Computed values

PBEsol predicts that the Ca(Sc) defect (site 2 of 3) in Sc5GaN6 (space group P4/mmm) (substituted fraction x = 1/20) (remark: doubtful) has a substitution energy of 3.4 eV.
PBE predicts that In2GaAlN4 (space group Pm) (remark: doubtful) has an average high-frequency dielectric constant of 6.882 and a static refractive index n(0) averaged over directions of 2.623.
PBEsol gives a LiNbO3-type lithium tantalate(11-20) slab (10.3 Å thick layer) an E_vac − E_CBM of 3.4 eV.
PBEsol predicts that the (010) surface of TaMo (space group Cmmm) (11.5 Å film) has a WF of 4.7 eV.
LDA predicts that a sheet of MnOF (space group Pnma) (2 layers) has a WF of 6.9 eV.
PBEsol predicts that the neutral Va(S) defect in CsLuS2 (space group P63/mmc) (calculated in a cell of 32 atoms) (remark: doubtful) has a total spin magnetic moment of the cell of 0.667 Bohr magnetons and a highest spin moment of any atom of 0.064 Bohr magnetons.
PBE predicts that W6Mo (space group R-3) has a lattice constant a of 11.91 Å, a length of lattice vector c of 2.751 Å, a crystallographic density Dx of 17.68 g/cc, an average nearest-neighbor distance ⟨dNN⟩ of 2.751 Å and a minimum distance between any two atoms of 2.751 Å.
PET-OMat-S (machine-learned potential) gives Ir3PtAg4 (space group P-6m2) a Debye temperature from elastic constants of 262.7 K.